Within r²SCAN, the Ce-Ni-In compound CeNiIn in P-62m is found to have a ρλ figure of merit along the worst transport axis of 62.8 ×10⁻¹⁶ Ω m².